{"formula": "rhombohedral Bi2Sb2S3Te3", "sg": "#166", "case": "+2.25% [1-100]/[0001] shear strain", "xc": "r²SCAN+D3(BJ)", "mean distance to the nearest neighbour [Å]": 2.894, "shortest distance from Te to its first shell of neighbours [Å]": 2.955, "longest distance from Te to its first shell of neighbours [Å]": 3.145}
{"formula": "trigonal Zr3TiSSe7", "sg": "#156", "xc": "r²SCAN+D3(BJ)", "lowest optical phonon at the zone centre (negative if imaginary) [cm⁻¹]": 18.38}
{"formula": "cubic PtRuZrSc", "sg": "#216", "xc": "DFT (r2SCAN)", "formation energy [eV per atom]": -0.92}
{"formula": "hexagonal CuNiSrSi", "sg": "#186", "xc": "DFT (r2SCAN)", "resistivity from phonons at 300 K (in the basal plane) [μΩ cm]": 8.083, "resistivity from phonons at 300 K (along c) [μΩ cm]": 167.7, "electron-phonon coupling constant λ": 0.263, "electrons' mean free path at 300 K [nm]": 12.13}
{"formula": "LuAlO3", "sg": "R-3c", "case": "on the lattice of LaAlO3", "xc": "HSE06+BSE", "refractive index at 589 nm with excitons": 2.089, "lab value": "unstrained LuAlO3 (Pnma): refractive index 1.94 (298 K, Ce-activated)"}
{"formula": "monoclinic Zn2Mg2STe2Se", "sg": "#6", "xc": "DFT (r2SCAN)", "mean distance from Te to its 4 nearest neighbours [Å]": 2.700, "mean distance from Se to its 4 nearest neighbours [Å]": 2.528}
{"formula": "tetragonal AgY2Cd", "sg": "#123", "case": "-1.2% (001) biaxial strain", "xc": "hybrid DFT (HSE06)", "remark": "without LO-TO splitting", "highest zone-center phonon [cm⁻¹]": 151}
{"formula": "orthorhombic Al2GaP2Sb", "sg": "#44", "case": "lattice parameters set to GaAl2P2As values", "xc": "DFT-PBEsol", "computed band gap [eV]": 0.65}
{"formula": "orthorhombic MoNb3CN2", "sg": "#71", "xc": "DFT (r2SCAN)", "phonon-limited resistivity at 300 K [μΩ cm]": 38.3}
{"formula": "tetragonal Mg4CsP3", "sg": "#123", "xc": "DFT-PBEsol", "elastic Debye temperature [K]": 317.1}
{"formula": "rhombohedral Zn3CdMgS5", "sg": "#160", "case": "+2% (0001) biaxial strain", "xc": "r²SCAN+D4", "volume [Å³ per atom]": 21.6}
{"formula": "Sn4HfS4Se6", "sg": "P3m1", "xc": "PET-OMAD-S+D3(BJ) (machine-learned potential)", "elastic constant C44 [GPa]": 15.40, "Poisson's ratio (Hill average)": 0.263}